Computed values

With rev-vdW-DF2, we obtain for atomic C on the ferromagnetic Ni(111) surface (2.1 C/nm², most stable site) a height of C above the clean surface's top atoms of 1.02 Å, a distance from C to the nearest Ni of 1.76 Å, a Bader charge of C of -0.46 e and a change in the slab's magnetic moment of -1.9 μB. Calculations on an O atom (bonded to 3 In and 1 Zn; 3.59 Å from the defect) at an O vacancy with one H 2.9 Å away (charge -1; as H on metal; the missing O was bonded to 2 In, 1 Ga and 1 Zn; the metals nearest to the vacant site are In at 1.4 Å, Ga at 1.7 Å, In at 2.5 Å, Zn at 2.5 Å and In at 3.6 Å) in non-crystalline In–Ga–Zn oxide with [In]:[Ga]:[Zn] = 3:1:1 with HSE06 on r2SCAN geometries (remark: such values missed their lab check; a learned potential made the glass; metals trap two of the electrons, and in HSE06 such forms are almost never as stable as charge +1; the sign means little, as η is near 1) yield a quadrupole coupling C_Q of ¹⁷O of -2.76 MHz. Calculations on Ag replacing Al (Ag_Al) in 2H-AlN (charge +1, spin 3/2, about C3v symmetry, nucleus: N with 4 Al at 1.88 to 1.89 Å, 4.78 Å from the atom with the most spin, mean of 3 alike) with r2SCAN on HSE06 geometries (remark: in a test radical the isotropic part was over 25% off the all-electron value) yield an isotropic ¹⁴N hyperfine coupling a of 0.96 MHz and an axial ¹⁴N hyperfine coupling b (A∥ = a + 2b) of 0.58 MHz. Calculations on the etch step CF3I(g) → CF3 (on 1 O and 1 Ti) + I (on 1 Ti), with the surface's Ti-O parted (CF3I breaking its C-I bond) on pristine anatase TiO2(001) (1.28 nm² supercell) with transition-state theory on RPBE//r2SCAN+rVV10 (remark: not checked against measurements; the surface is metastable, as it has a lower form) yield a log10 of the rate of crossing the barrier in s⁻¹ (from the gas at 1 Torr, per free site, 250 °C) of -14.4, a log10 of the rate of crossing the barrier in s⁻¹ (from the gas at 1 Torr, per free site, 600 °C) of -7.8, a log10 of the rate constant of crossing the barrier in s⁻¹ (from the adsorbed state, 25 °C) of -19.1, a log10 of the rate constant of crossing the barrier in s⁻¹ (from the adsorbed state, 250 °C) of -5.4 and a log10 of the rate constant of crossing the barrier in s⁻¹ (from the adsorbed state, 600 °C) of 1.8. With r2SCAN+rVV10, we obtain for a neutral Se atom on Ge's site in hydrogen-covered germanium (110) surface (1.36 nm² supercell) a mean length of the Se atom's bonds to the host (in the third atomic layer) of 2.62 Å, a mean length of the Se atom's bonds to the host (in the fourth atomic layer) of 2.62 Å and a mean length of the Se atom's bonds to the host (in the sixth atomic layer) of 2.62 Å. Calculations on an In atom (neighbours O at 2.07, 2.08, 2.08, 2.16 and 2.17 Å; nearest metal Ga at 3.05 Å; 2.6 Å from the defect) at an O vacancy holding one H (charge 0; as H on metal; the missing O was bonded to 3 In and 1 Zn; nearest metals Zn at 1.8 Å, In at 2.2 Å, In at 2.4 Å, In at 2.6 Å and Zn at 3.0 Å) in amorphous InGaZnO4 with r2SCAN (remark: not checked against measurements; a learned potential made the glass; it may ionize in a larger cell; this method's Ga and In couplings were 30 to 70% too small in two measured radicals; the isotropic part lacks core polarization; this form is never the stable one in HSE06) yield an isotropic ¹¹⁵In hyperfine coupling of 184 MHz, a principal ¹¹⁵In hyperfine value (smallest in size) of 180 MHz, a principal ¹¹⁵In hyperfine value (middle in size) of 181 MHz and a principal ¹¹⁵In hyperfine value (largest in size) of 191 MHz. With HISS, we obtain for substitutional N on an O site with added F near the amorphous Al2O3/amorphous InGaZnO4 interface (0.2 angstroms inside the InGaZnO4 (amorphous) from interface 1) (remark: one site in one model; includes a wider rearrangement of the stack; an unsure charge correction; its depth differs with its charge; the same calculation in HSE06 missed its lab check) a transition level above valence band of amorphous InGaZnO4 (+6/+4) of 1.39 eV. With r2SCAN with semicore states, we obtain for an O atom (bonded to 3 In and 1 Ga at 2.06 to 2.31 Å) in non-crystalline In–Ga–Zn oxide with [In]:[Ga]:[Zn] = 10:1:1 (defect-free, melt-quenched sample 7) (remark: such values missed their lab check; a learned potential made the glass) a quadrupole coupling C_Q of ¹⁷O of 1.71 MHz. Calculations on the reaction Co(CO)(NO)* → Co(NO)* + CO* on the Al/Co termination of CoAl(110) precovered by O at 11.0 per nm² (supercell area of 0.91 nm²) with harmonic transition-state theory on rev-vdW-DF2 (remark: this method missed its lab check on clean surfaces' barriers; the surface itself rearranges; the program warned about an electronic state) yield a log10 of the forward rate constant in s⁻¹ (200 °C) of 8.0, a log10 of the forward rate constant in s⁻¹ (300 °C) of 9.0 and a log10 of the forward rate constant in s⁻¹ (400 °C) of 9.7. With HSE06, we obtain for Si replacing Al paired with N replacing O (Si_Al–N_O) in theta-Al2O3 (C2/m, monoclinic) (energetically preferred configuration in each charge state) (remark: not checked against measurements) a change in formation energy at a hydrostatic volume change of -1.5% (charge 0) of -10 meV, a change in formation energy at a hydrostatic volume change of +1.5% (charge 0) of 10 meV, a change in formation energy at -2% biaxial strain in the (001) plane (charge 0) of 40 meV, a change in formation energy at +2% biaxial strain in the (001) plane (charge 0) of -22 meV, a change in formation energy at -1% strain under uniaxial stress along [100] (charge 0) of 30 meV and a change in formation energy at +1% strain under uniaxial stress along [100] (charge 0) of -29 meV. Calculations on Ca on Ga's site in β-Ga2O3 (C2/m) (on the Ga site with 6 O neighbours at a mean 2.00 Å, net spin 1 μB at charge 0 and 0 μB at charge -1) with HSE06 yield a mass-weighted displacement ΔQ between the charge states (0/-1) of 2.79 amu^½ Å and a largest displacement of an atom between the charge states (0/-1) of 0.23 Å. Calculations on Ge replacing P (Ge_P) in 3C-GaP (charge 0, spin 1/2, about C1 symmetry, nucleus: P with 4 Ga at 2.36 to 2.39 Å, 3.81 Å from the atom with the most spin) with HSE06 (remark: sensitive to the k-mesh) yield a net spin on the atom (in its Voronoi cell) of 0.049 electrons, a net s spin on the atom (in its PAW sphere) of 0.002 electrons and a net p spin on the atom (in its PAW sphere) of 0.030 electrons.